{"compound": "Hg3BeSe4", "space_group": "I-42m", "system": "(001) surface", "method": "r2SCAN meta-GGA", "surface energy [J/m²]": 0.2}
{"compound": "hexagonal In3Pd2Sc3", "space_group": "No. 189", "system": "(10-11) facet", "method": "r2SCAN meta-GGA", "surface energy [J/m²]": 1.3}
{"compound": "cubic Zn2Zr3O", "space_group": "No. 213", "system": "(111) facet", "method": "r2SCAN meta-GGA", "surface energy [J/m²]": 1.7}
{"compound": "MgHgSnSiP4", "space_group": "I-4", "system": "(101) surface", "method": "r2SCAN meta-GGA", "remark": "may be polar", "surface energy [J/m²]": 0.8}
{"compound": "zincblende germanium carbide", "space_group": "No. 216", "system": "(210) facet", "method": "r2SCAN meta-GGA", "surface energy [J/m²]": 2.6}
{"compound": "monoclinic ReSc3O", "space_group": "No. 12", "system": "(10-2) facet", "method": "r2SCAN meta-GGA", "surface energy [J/m²]": 1.5}
{"compound": "CaMg8", "space_group": "I4/mmm", "system": "(301) surface", "method": "r2SCAN meta-GGA", "surface energy [J/m²]": 0.6}
{"compound": "Sc6Fe2Hg", "space_group": "Immm", "system": "(110) surface", "method": "r2SCAN meta-GGA", "surface energy [J/m²]": 1.2}
{"compound": "monoclinic BeCs2O2", "space_group": "No. 14", "system": "(001) facet", "method": "r2SCAN+rVV10", "surface energy [J/m²]": 0.3}
{"compound": "CsCl-type FeTi", "system": "(211) facet, no spin", "method": "r2SCAN meta-GGA", "surface energy [J/m²]": 3.2}
{"compound": "tetragonal SnCd2SiAs4", "space_group": "No. 82", "system": "(100) facet", "method": "r2SCAN+rVV10", "surface energy [J/m²]": 0.8}
{"compound": "orthorhombic AlPd5Mg2", "space_group": "No. 55", "system": "(031) facet", "method": "r2SCAN meta-GGA", "surface energy [J/m²]": 1.6}
{"compound": "tetragonal In6IrBa", "space_group": "No. 123", "system": "(102) facet", "method": "r2SCAN meta-GGA", "surface energy [J/m²]": 0.7}
{"compound": "monoclinic Sn2Te5", "space_group": "No. 12", "system": "(40-1) facet", "method": "r2SCAN meta-GGA", "surface energy [J/m²]": 0.2}
{"compound": "orthorhombic Ni5GeO10B2", "space_group": "No. 62", "system": "(010) facet", "method": "r2SCAN+U", "remark": "may be polar", "surface energy [J/m²]": 1.6}
{"compound": "monoclinic HZO", "space_group": "No. 4", "system": "(10-2) facet", "method": "r2SCAN meta-GGA", "surface energy [J/m²]": 1.5}
{"compound": "hexagonal AlSc2B2", "space_group": "No. 187", "system": "(10-12) facet", "method": "r2SCAN meta-GGA", "surface energy [J/m²]": 1.6}
{"compound": "rhombohedral Ni13Mg2Ca3", "space_group": "No. 166", "system": "(11-29) facet", "method": "r2SCAN+rVV10", "surface energy [J/m²]": 1.8}
{"compound": "HfMoN2", "space_group": "P63/mmc", "system": "(10-12) surface", "method": "r2SCAN meta-GGA", "surface energy [J/m²]": 0.6}
{"compound": "orthorhombic NiTmSi2", "space_group": "No. 63", "system": "(111) facet, no spin", "method": "r2SCAN meta-GGA", "surface energy [J/m²]": 1.6}
{"compound": "cubic Pd3YSe4", "space_group": "No. 223", "system": "(110) facet", "method": "r2SCAN meta-GGA", "surface energy [J/m²]": 0.6}
{"compound": "trigonal Ga2Ca2SeS4", "space_group": "No. 164", "system": "(0001) facet", "method": "r2SCAN+rVV10", "surface energy [J/m²]": 0.1}
{"compound": "orthorhombic Al2Tm5O2", "space_group": "No. 74", "system": "(010) facet", "method": "r2SCAN meta-GGA", "surface energy [J/m²]": 1.0}
{"compound": "defect chalcopyrite mercury thiogallate", "system": "(101) facet", "method": "r2SCAN meta-GGA", "surface energy [J/m²]": 0.5}
{"compound": "tetragonal CoMn8", "space_group": "No. 139", "system": "(100) facet", "method": "r2SCAN meta-GGA", "surface energy [J/m²]": 1.6}
{"compound": "orthorhombic Bi2RhSr", "space_group": "No. 63", "system": "(001) facet", "method": "r2SCAN+rVV10", "surface energy [J/m²]": 0.7}
{"compound": "orthorhombic Bi2Sn2La5", "space_group": "No. 64", "system": "(100) facet", "method": "DFT (PBEsol)", "surface energy [J/m²]": 0.7}
{"compound": "Fe5B2", "space_group": "Cmmm", "system": "(061) surface", "method": "r2SCAN+rVV10", "surface energy [J/m²]": 3.0}
{"compound": "orthorhombic Cd2Ag3", "space_group": "No. 43", "system": "(101) facet", "method": "r2SCAN meta-GGA", "surface energy [J/m²]": 0.9}
{"compound": "tetragonal Al2Pd5Y", "space_group": "No. 139", "system": "(114) facet", "method": "r2SCAN meta-GGA", "surface energy [J/m²]": 1.6}
{"compound": "tetragonal Ga2Pd2Sr", "space_group": "No. 129", "system": "(111) facet", "method": "r2SCAN meta-GGA", "surface energy [J/m²]": 1.0}
{"compound": "rhombohedral NiGeO3", "space_group": "No. 148", "system": "(10-17) facet", "method": "r2SCAN meta-GGA", "surface energy [J/m²]": 1.2}